M'-YTaO4 by vdW-DF -> energy relative to the P-4m2 structure -256.0 meV/atom
AlTaO4 (P2/c) by GGA-PBEsol -> energy relative to the P-4m2 structure -190.6 meV/atom